{"formula": "Ca5Cu2", "sg": "C2/c", "xc": "r²SCAN", "heat of formation [eV atom⁻¹]": -0.04}
{"formula": "rubidium telluride Rb₂Te₂", "sg": "P6̄2m", "xc": "r2SCAN+rVV10", "heat of formation [eV atom⁻¹]": -1.00}
{"formula": "barium promethium platinum oxide BaPm₂PtO₅", "sg": "P4/mbm", "xc": "r²SCAN", "heat of formation [eV atom⁻¹]": -2.90}
{"formula": "sodium thallium actinium telluride NaTlAc₂Te₄", "sg": "P2/m", "xc": "r2SCAN+rVV10", "heat of formation [eV atom⁻¹]": -1.48}
{"formula": "CH₆Br₃HgP", "sg": "P1", "xc": "r2SCAN+rVV10", "heat of formation [eV atom⁻¹]": -0.33}
{"formula": "LuRhIn₅ intermetallic", "sg": "P4/mmm", "xc": "r²SCAN", "heat of formation [eV atom⁻¹]": -0.47}
{"formula": "Sr3Zn2Al4", "sg": "P-6m2", "xc": "r²SCAN", "heat of formation [eV atom⁻¹]": -0.25}
{"formula": "strontium copper bismuth antimonide SrCuBiSb", "sg": "P4/nmm", "xc": "r2SCAN+rVV10", "heat of formation [eV atom⁻¹]": -0.57}
{"formula": "InSn₃Bi intermetallic", "sg": "Pnma", "xc": "r2SCAN+rVV10", "heat of formation [eV atom⁻¹]": 0.13}
{"formula": "barium lead mercury chloride BaPbHgCl₆", "sg": "P3̄1c", "xc": "r2SCAN+rVV10", "heat of formation [eV atom⁻¹]": -1.69}
{"formula": "Ti₂IrCu intermetallic", "sg": "Cmcm", "xc": "r²SCAN", "heat of formation [eV atom⁻¹]": -0.58}
{"formula": "cesium thallium cobalt fluoride Cs₃TlCo₂F₈", "sg": "P3̄m1", "xc": "r2SCAN+U", "heat of formation [eV atom⁻¹]": -2.50}